DFT results

[hybrid DFT (HSE06)] cubic LaCuO3: net magnetic moment μ = 0.00 μ_B/atom
[DD-r²SCANH with spin-orbit coupling] Ba2AuO2Br [R-3m]: calculated E_gap = 4.44 eV
[DFT (r2SCAN)] monoclinic Li4Ag2F11 [Cm]: E_form = -2.03 eV atom⁻¹
[DFT (r2SCAN)] orthorhombic EuMgF4 [Cmc21] (remark: the magnetic order is undecided): net magnetic moment μ = 1.17 μ_B/atom
[DFT (r2SCAN)] triclinic LiMgGaH6 [P-1]: crystal density = 1.88 g/cm³, cohesion energy = 2.40 eV atom⁻¹
[hybrid DFT (HSE06)] orthorhombic ScNp2O6 [Immm]: calculated E_gap = 1.67 eV
[r²SCAN+U] Mn2AlNbO6 [R3]: calculated E_gap = 2.57 eV
[HSEsol] tetragonal Mg4CdSe5 [I-4]: calculated smallest direct gap = 3.10 eV, crystal density = 3.82 g/cm³, decomposition energy (negative if stable) = 25 meV/atom
[r²SCAN+rVV10] monoclinic CmBO3 [P21/c]: maximum local magnetic moment = 6.34 μB, saturation magnetization = 0.00 T, ferromagnetic stabilization energy relative to the lowest competing magnetic order = -13.4 meV per magnetic atom
[DFT-PBE] monoclinic Mn2Hf3Ta2O13 [C2/m]: net magnetic moment μ = 0.00 μ_B/atom
[DFT (r2SCAN)] orthorhombic V5B10C2 [Amm2]: atomic volume = 7.9 Å³ per atom
[DFT (r2SCAN)] β-NaBH4 [P42/nmc]: bulk modulus K = 23 GPa [experiment: bulk modulus 22.2 GPa (tetragonal)]